Computed values

Compound, Symmetry, Case, Method, Result
Pt1 Sb3 Zr2, "P-4m2, tetragonal", -, r2SCAN+rVV10, calculated density 9.25 g/cm³; cohesive energy Ec 5.14 eV/atom; N(EF) 0.479 per eV per atom
SrTiC, Cmme, -, r2SCAN, calculated density 3.12 g/cm³; E_hull (compound itself excluded from the hull) 153 meV/atom; cohesive energy Ec 5.20 eV/atom; N(EF) 0.39 per eV per atom
diindium triselenide, "Cm, monoclinic", -, r2SCAN+rVV10, net magnetization 0.00 μB/atom
Sc3RhO6, Ia-3, (111) surface, r2SCAN+rVV10, surface energy γ 1.48 J m⁻²
Cs1 O2 Sb1, "C2/c, monoclinic", -, r2SCAN, modulus of elasticity in shear 13 GPa; tensile modulus 32 GPa
Hf1 N4 Ti2, "C2/m, monoclinic", -, r2SCAN, calculated density 7.33 g/cm³; E_hull (compound itself excluded from the hull) 57 meV/atom; cohesive energy Ec 6.69 eV/atom; N(EF) 0.03 per eV per atom
Fe4 Ge1 Sn1 Ta1 Ti1, "P4/mmm, tetragonal", -, r2SCAN, modulus of elasticity in shear 92 GPa; tensile modulus 230 GPa
Cu3 Nb1 Te4, "P3m1, trigonal", -, r2SCAN+rVV10, net magnetization 0.00 μB/atom
Na2TiO3, Pca21, -, r2SCAN, atomic volume 15.5 A^3/atom
Cr3OsO6F2, P2, -, HSE06, calculated minimum direct band gap 1.90 eV
Al2 Ba1 O6 Te1, "P4mm, tetragonal", -, r2SCAN, formation energy per atom -2.52 eV/atom
Mo1 W7, "Im-3m, cubic", -, r2SCAN, K0 313 GPa
Ba2 Cu2 Se3, "P4212, tetragonal", -, r2SCAN, formation energy per atom -1.39 eV/atom
(110)-oriented O8 Ti3 Zn2 surface, "P-4, tetragonal", -, r2SCAN, surface energy γ 0.96 J m⁻²
Au4 S1, "P-43m, cubic", ISPIN = 1, r2SCAN+rVV10, formation energy per atom 0.04 eV/atom
Co18 Ni1 Os1 Y4, "Imm2, orthorhombic", -, "r2SCAN with spin-orbit coupling, self-consistent", self-consistent r2SCAN magnetocrystalline anisotropy constant K 1.80 MJ/m³; MCA energy per magnetic atom calculated self-consistently with r²SCAN 0.199 meV